First-principles data

* As2Cs5PSn [P21/c, #14]: r2SCAN+rVV10 lattice thermal conductivity κ_a at room temperature from r2SCAN BTE calculations 0.33 W/m-K, r2SCAN lattice thermal conductivity κ_L in the b direction at room temperature from the phonon Boltzmann equation 0.34 W/m-K, phonon thermal conductivity along the c axis at room temperature from r2SCAN Boltzmann transport calculations 0.34 W/m-K, phonon mean-free-path at a normalised accumulated thermal conductivity of 0.5 at room temperature (Peierls–Boltzmann equation, r²SCAN) 17.1 nm, average lattice thermal conductivity κ_L at room temperature without isotope scattering (Boltzmann transport equation, r2SCAN) 0.34 W/m-K, four-phonon (4ph) share of scattering among the phonons responsible for heat transport at room temperature from the Peierls–Boltzmann equation in r2SCAN 9.8 %
* Cd2O3Zn [Imm2, #44]: r²SCAN lattice thermal conductivity κ_a at room temperature from r2SCAN BTE calculations 12.37 W/m-K, r2SCAN lattice thermal conductivity κ_L in the b direction at room temperature from the phonon Boltzmann equation 9.08 W/m-K, phonon thermal conductivity along the c axis at room temperature from r2SCAN Boltzmann transport calculations 9.93 W/m-K, phonon mean-free-path at a normalised accumulated thermal conductivity of 0.5 at room temperature (Peierls–Boltzmann equation, r²SCAN) 37.8 nm, average lattice thermal conductivity κ_L at room temperature without isotope scattering (Boltzmann transport equation, r2SCAN) 10.77 W/m-K, four-phonon (4ph) share of scattering among the phonons responsible for heat transport at room temperature from the Peierls–Boltzmann equation in r2SCAN 15.0 %
* AlAsBeTe [Pmn21, #31]: r²SCAN lattice thermal conductivity κ_a at room temperature from r2SCAN BTE calculations 49.47 W/m-K, r2SCAN lattice thermal conductivity κ_L in the b direction at room temperature from the phonon Boltzmann equation 40.41 W/m-K, phonon thermal conductivity along the c axis at room temperature from r2SCAN Boltzmann transport calculations 42.07 W/m-K, phonon mean-free-path at a normalised accumulated thermal conductivity of 0.5 at room temperature (Peierls–Boltzmann equation, r²SCAN) 187.9 nm, average lattice thermal conductivity κ_L at room temperature without isotope scattering (Boltzmann transport equation, r2SCAN) 50.66 W/m-K, four-phonon (4ph) share of scattering among the phonons responsible for heat transport at room temperature from the Peierls–Boltzmann equation in r2SCAN 7.8 %
* ordered MgTe0.25Se0.75 [R3m, #160]: r2SCAN+rVV10 lattice thermal conductivity κ_a at room temperature from r2SCAN BTE calculations 13.35 W/m-K, r2SCAN lattice thermal conductivity κ_L in the b direction at room temperature from the phonon Boltzmann equation 13.35 W/m-K, phonon thermal conductivity along the c axis at room temperature from r2SCAN Boltzmann transport calculations 8.43 W/m-K, phonon mean-free-path at a normalised accumulated thermal conductivity of 0.5 at room temperature (Peierls–Boltzmann equation, r²SCAN) 65.6 nm, average lattice thermal conductivity κ_L at room temperature without isotope scattering (Boltzmann transport equation, r2SCAN) 12.53 W/m-K, four-phonon (4ph) share of scattering among the phonons responsible for heat transport at room temperature from the Peierls–Boltzmann equation in r2SCAN 16.5 %
* Cs3KRe2N6 [C2/m]: r²SCAN lattice thermal conductivity κ_a at room temperature from r2SCAN BTE calculations 0.64 W/m-K, r2SCAN lattice thermal conductivity κ_L in the b direction at room temperature from the phonon Boltzmann equation 1.95 W/m-K, phonon thermal conductivity along the c axis at room temperature from r2SCAN Boltzmann transport calculations 0.74 W/m-K, phonon mean-free-path at a normalised accumulated thermal conductivity of 0.5 at room temperature (Peierls–Boltzmann equation, r²SCAN) 10.7 nm, average lattice thermal conductivity κ_L at room temperature without isotope scattering (Boltzmann transport equation, r2SCAN) 1.11 W/m-K, four-phonon (4ph) share of scattering among the phonons responsible for heat transport at room temperature from the Peierls–Boltzmann equation in r2SCAN 15.2 %
* AlFeN2 [P-4m2, #115]: r²SCAN (remark: without scattering by spins) lattice thermal conductivity κ_a at room temperature from r2SCAN BTE calculations 102.80 W/m-K, r2SCAN lattice thermal conductivity κ_L in the b direction at room temperature from the phonon Boltzmann equation 102.80 W/m-K, phonon thermal conductivity along the c axis at room temperature from r2SCAN Boltzmann transport calculations 83.67 W/m-K, average lattice thermal conductivity κ_L at room temperature without isotope scattering (Boltzmann transport equation, r2SCAN) 98.15 W/m-K, κ_L along the highest-κ direction at room temperature (r2SCAN, BTE) 102.80 W/m-K
* Mg3N2 [Ia-3]: r²SCAN lattice thermal conductivity κ_a at room temperature from r2SCAN BTE calculations 14.47 W/m-K, r2SCAN lattice thermal conductivity κ_L in the b direction at room temperature from the phonon Boltzmann equation 14.47 W/m-K, phonon thermal conductivity along the c axis at room temperature from r2SCAN Boltzmann transport calculations 14.47 W/m-K, phonon mean-free-path at a normalised accumulated thermal conductivity of 0.5 at room temperature (Peierls–Boltzmann equation, r²SCAN) 68.6 nm, average lattice thermal conductivity κ_L at room temperature without isotope scattering (Boltzmann transport equation, r2SCAN) 14.93 W/m-K, four-phonon (4ph) share of scattering among the phonons responsible for heat transport at room temperature from the Peierls–Boltzmann equation in r2SCAN 1.7 %
* CuLaO2 [Pnma, #62]: r²SCAN lattice thermal conductivity κ_a at room temperature from r2SCAN BTE calculations 3.16 W/m-K, r2SCAN lattice thermal conductivity κ_L in the b direction at room temperature from the phonon Boltzmann equation 5.55 W/m-K, phonon thermal conductivity along the c axis at room temperature from r2SCAN Boltzmann transport calculations 4.42 W/m-K, phonon mean-free-path at a normalised accumulated thermal conductivity of 0.5 at room temperature (Peierls–Boltzmann equation, r²SCAN) 31.7 nm, average lattice thermal conductivity κ_L at room temperature without isotope scattering (Boltzmann transport equation, r2SCAN) 4.40 W/m-K, four-phonon (4ph) share of scattering among the phonons responsible for heat transport at room temperature from the Peierls–Boltzmann equation in r2SCAN 14.6 %
* Pb7Bi4Se13 [C2/m]: r2SCAN+rVV10 lattice thermal conductivity κ_a at room temperature from r2SCAN BTE calculations 0.63 W/m-K, r2SCAN lattice thermal conductivity κ_L in the b direction at room temperature from the phonon Boltzmann equation 0.94 W/m-K, phonon thermal conductivity along the c axis at room temperature from r2SCAN Boltzmann transport calculations 0.37 W/m-K, phonon mean-free-path at a normalised accumulated thermal conductivity of 0.5 at room temperature (Peierls–Boltzmann equation, r²SCAN) 9.4 nm, average lattice thermal conductivity κ_L at room temperature without isotope scattering (Boltzmann transport equation, r2SCAN) 0.65 W/m-K, four-phonon (4ph) share of scattering among the phonons responsible for heat transport at room temperature from the Peierls–Boltzmann equation in r2SCAN 12.1 %
* AsCd2I [Pmc21, #26]: r2SCAN+rVV10 lattice thermal conductivity κ_a at room temperature from r2SCAN BTE calculations 0.93 W/m-K, r2SCAN lattice thermal conductivity κ_L in the b direction at room temperature from the phonon Boltzmann equation 0.58 W/m-K, phonon thermal conductivity along the c axis at room temperature from r2SCAN Boltzmann transport calculations 0.77 W/m-K, phonon mean-free-path at a normalised accumulated thermal conductivity of 0.5 at room temperature (Peierls–Boltzmann equation, r²SCAN) 12.4 nm, average lattice thermal conductivity κ_L at room temperature without isotope scattering (Boltzmann transport equation, r2SCAN) 0.76 W/m-K, four-phonon (4ph) share of scattering among the phonons responsible for heat transport at room temperature from the Peierls–Boltzmann equation in r2SCAN 29.9 %
* KMgSb [P4/nmm]: r2SCAN+rVV10 lattice thermal conductivity κ_a at room temperature from r2SCAN BTE calculations 5.35 W/m-K, r2SCAN lattice thermal conductivity κ_L in the b direction at room temperature from the phonon Boltzmann equation 5.35 W/m-K, phonon thermal conductivity along the c axis at room temperature from r2SCAN Boltzmann transport calculations 1.88 W/m-K, phonon mean-free-path at a normalised accumulated thermal conductivity of 0.5 at room temperature (Peierls–Boltzmann equation, r²SCAN) 31.3 nm, average lattice thermal conductivity κ_L at room temperature without isotope scattering (Boltzmann transport equation, r2SCAN) 4.27 W/m-K, four-phonon (4ph) share of scattering among the phonons responsible for heat transport at room temperature from the Peierls–Boltzmann equation in r2SCAN 10.0 %
* As3GaSnZn [P21, #4]: r2SCAN+rVV10 lattice thermal conductivity κ_a at room temperature from r2SCAN BTE calculations 16.55 W/m-K, r2SCAN lattice thermal conductivity κ_L in the b direction at room temperature from the phonon Boltzmann equation 17.00 W/m-K, phonon thermal conductivity along the c axis at room temperature from r2SCAN Boltzmann transport calculations 16.71 W/m-K, phonon mean-free-path at a normalised accumulated thermal conductivity of 0.5 at room temperature (Peierls–Boltzmann equation, r²SCAN) 289.5 nm, average lattice thermal conductivity κ_L at room temperature without isotope scattering (Boltzmann transport equation, r2SCAN) 16.85 W/m-K, four-phonon (4ph) share of scattering among the phonons responsible for heat transport at room temperature from the Peierls–Boltzmann equation in r2SCAN 9.0 %
* BeCdO2 [I-42d, #122]: r²SCAN lattice thermal conductivity κ_a at room temperature from r2SCAN BTE calculations 8.99 W/m-K, r2SCAN lattice thermal conductivity κ_L in the b direction at room temperature from the phonon Boltzmann equation 8.99 W/m-K, phonon thermal conductivity along the c axis at room temperature from r2SCAN Boltzmann transport calculations 8.19 W/m-K, phonon mean-free-path at a normalised accumulated thermal conductivity of 0.5 at room temperature (Peierls–Boltzmann equation, r²SCAN) 68.4 nm, average lattice thermal conductivity κ_L at room temperature without isotope scattering (Boltzmann transport equation, r2SCAN) 8.93 W/m-K, four-phonon (4ph) share of scattering among the phonons responsible for heat transport at room temperature from the Peierls–Boltzmann equation in r2SCAN 7.8 %
* Hf2La2O5S2 [I4/mmm, #139]: r²SCAN lattice thermal conductivity κ_a at room temperature from r2SCAN BTE calculations 11.90 W/m-K, r2SCAN lattice thermal conductivity κ_L in the b direction at room temperature from the phonon Boltzmann equation 11.90 W/m-K, phonon thermal conductivity along the c axis at room temperature from r2SCAN Boltzmann transport calculations 4.86 W/m-K, phonon mean-free-path at a normalised accumulated thermal conductivity of 0.5 at room temperature (Peierls–Boltzmann equation, r²SCAN) 61.2 nm, average lattice thermal conductivity κ_L at room temperature without isotope scattering (Boltzmann transport equation, r2SCAN) 9.58 W/m-K, four-phonon (4ph) share of scattering among the phonons responsible for heat transport at room temperature from the Peierls–Boltzmann equation in r2SCAN 5.6 %
* Cs4NiP3PdSb [Imm2, #44]: r²SCAN lattice thermal conductivity κ_a at room temperature from r2SCAN BTE calculations 0.34 W/m-K, r2SCAN lattice thermal conductivity κ_L in the b direction at room temperature from the phonon Boltzmann equation 0.30 W/m-K, phonon thermal conductivity along the c axis at room temperature from r2SCAN Boltzmann transport calculations 0.22 W/m-K, phonon mean-free-path at a normalised accumulated thermal conductivity of 0.5 at room temperature (Peierls–Boltzmann equation, r²SCAN) 9.2 nm, average lattice thermal conductivity κ_L at room temperature without isotope scattering (Boltzmann transport equation, r2SCAN) 0.29 W/m-K, four-phonon (4ph) share of scattering among the phonons responsible for heat transport at room temperature from the Peierls–Boltzmann equation in r2SCAN 19.1 %
* HoBO3 [R-3c]: r²SCAN lattice thermal conductivity κ_a at room temperature from r2SCAN BTE calculations 5.55 W/m-K, r2SCAN lattice thermal conductivity κ_L in the b direction at room temperature from the phonon Boltzmann equation 5.55 W/m-K, phonon thermal conductivity along the c axis at room temperature from r2SCAN Boltzmann transport calculations 5.69 W/m-K, phonon mean-free-path at a normalised accumulated thermal conductivity of 0.5 at room temperature (Peierls–Boltzmann equation, r²SCAN) 20.8 nm, average lattice thermal conductivity κ_L at room temperature without isotope scattering (Boltzmann transport equation, r2SCAN) 5.71 W/m-K, four-phonon (4ph) share of scattering among the phonons responsible for heat transport at room temperature from the Peierls–Boltzmann equation in r2SCAN 7.0 %